Computed values

Ca2Ir3O8 in R-3m, (01-12) surface, ending in Ir over O and, on the other side, ending in O over O and Ca by r2SCAN -> average surface energy 1.36 J/m², average tensile surface stress (τ$_{11}$ + τ$_{22}$)/2 -0.3 N/m